- IPaS₄ (P2₁/m, No. 11): r²SCAN+rVV10 ΔHf -1.03 eV/atom
- B₃Ir₃Ni (R3̄, No. 148): r2SCAN meta-GGA imaginary part of the dielectric constant due to interband transitions at 0.5 eV 80, imaginary part of the dielectric constant due to interband transitions at 0.75 eV 70, imaginary part of the dielectric constant due to interband transitions at 1 eV 53, imaginary part of the dielectric constant due to interband transitions at 1.25 eV 34, imaginary part of the dielectric constant due to interband transitions at 1.5 eV 26, imaginary part of the dielectric constant due to interband transitions at 2 eV 20
- ILaPt (P3̄m1, No. 164): r²SCAN+rVV10 E above hull 0.0 meV per atom, energy of cohesion 5.38 eV/atom, calculated density 7.88 g/cm3, ΔEf with SOC -1.414 eV/atom
- Ba₂Cs₃O₆Pu (C2/m, No. 12): HSE06 hybrid DFT theoretical lowest direct bandgap 3.11 eV
- Zr4AgIn3 (I4/mmm): r2SCAN meta-GGA imaginary part of the dielectric constant due to interband transitions at 0.5 eV 50, imaginary part of the dielectric constant due to interband transitions at 0.75 eV 38, imaginary part of the dielectric constant due to interband transitions at 1 eV 31, imaginary part of the dielectric constant due to interband transitions at 1.25 eV 23, imaginary part of the dielectric constant due to interband transitions at 1.5 eV 18, imaginary part of the dielectric constant due to interband transitions at 2 eV 13
- Co₂NiRh (I4̄m2, No. 119): r2SCAN meta-GGA average Bader volume of Co 10.5 Å3, average Bader volume of Ni 10.8 Å3, average Bader volume of Rh 14.9 Å3
- BaGa₂Pt₅ (Immm, No. 71): r2SCAN meta-GGA average Bader volume of Ba 22.8 Å3, average Bader volume of Pt 20.3 Å3, average Bader volume of Ga 11.4 Å3
- Cu₄Pd₂Pt (Immm, No. 71): r2SCAN meta-GGA imaginary part of the dielectric constant due to interband transitions at 0.5 eV 88, imaginary part of the dielectric constant due to interband transitions at 0.75 eV 50, imaginary part of the dielectric constant due to interband transitions at 1 eV 38, imaginary part of the dielectric constant due to interband transitions at 1.25 eV 30, imaginary part of the dielectric constant due to interband transitions at 1.5 eV 25, imaginary part of the dielectric constant due to interband transitions at 2 eV 19